First-principles data

- Ge(100)-(2×1), with one Cl on each dimer atom, removal of one surface atom as GeCl(g), 1.28 nm² cell: rev-vdW-DF2//r²SCAN+rVV10 (remark: not checked against measurements; an upper bound) removal energy of the most easily removed site found, with surface species providing any ligands 3.96 eV
- initially clean Rh(100) after adsorption of 10.5 H atoms per nm², removal of one surface atom as Rh(g), 1.15 nm² surface cell: r²SCAN+rVV10 (remark: not checked against measurements; an upper bound; r2SCAN+rVV10's magnetism here may be an artefact) removal energy of the most easily removed site found, with surface species providing any ligands 6.51 eV